compound	space group	system	functional	calculated widest band gap in the vicinity of the Fermi level [eV]	calculated energy gap between occupied and unoccupied states [eV]	experiment
BMg3N3	P63/mmc	-	AM05+U	1.390	1.390	-
BCl2CsO3Zn2	R32	neutral interstitial boron, periodic cell with 36 atoms	DFT (PBEsol)	2.231	0.641	-
AlPSe3	C2/m	neutral selenium antisite on the phosphorus site, periodic cell with 30 atoms	PBEsol+D3	0.498	0.000	-
chalcopyrite AlCuTe2	-	-	r2SCAN meta-GGA	1.651	1.651	band gap = 2.06 eV (chalcopyrite, 300 K)